Simulation summary

[HSE] GaN₂Y (No. 26): computed band gap = 2.35 eV
[r²SCAN] AlCaPd₂ (No. 194): density = 5.97 g/cm³, energy above competing phases = 50 meV/atom, cohesive energy = 4.27 eV/atom, states at Fermi level = 0.39 per eV per atom
[r²SCAN+U] GaCrF6 (R-3): density = 4.21 g/cm³, energy above competing phases = 1 meV/atom
[r²SCAN] NiMnSc2O6 (P21/c), (111) surface: surface energy = 1.45 J/m²
[HSE] Ag2InGaS4 (I-42m): computed band gap = 1.53 eV
[r²SCAN] Cu₂MnTe₃ (No. 11): largest atomic moment = 3.91 μB, magnetisation = 0.28 T, size of the spin polarisation at Fermi level = 54 %, lead of parallel spins over the best other order = 18 meV per magnetic atom
[phonons alone in r²SCAN, at 300 K] As₂SbSe₆ (No. 15): mean free path of electrons at 300 K in r2SCAN = 1.8 nm
[r²SCAN] Ga₃Y (No. 221): volume = 19.1 Å³ per atom
[r²SCAN] icosahedral boron arsenide (AsB₆), (022̄1) slab (remark: may be polar): surface energy = 2.73 J/m²
[r²SCAN] CuGaHg₂S₄ (No. 82): density = 6.26 g/cm³, energy above competing phases = 17 meV/atom, cohesive energy = 2.89 eV/atom
[r²SCAN] Ho₅Li₃S₈ (No. 166): shear modulus = 46 GPa, Young's modulus = 113 GPa
[r²SCAN] CsRuSe₂ (No. 15), no spin: density = 5.10 g/cm³, cohesive energy = 3.72 eV/atom, states at Fermi level = 0.743 per eV per atom